monoclinic Sr₂TiO₄ (P2₁/c) by the Bethe-Salpeter equation (on r²SCAN's bands) -> Eb^BSE (lowest singlet exciton) 1.677 eV, energy offset ΔE of the lowest optically bright exciton from the lowest singlet state 236 meV, offset above S1 of the lowest singlet exciton that is not optically dark 12 meV, exciton singlet–triplet splitting 190.2 meV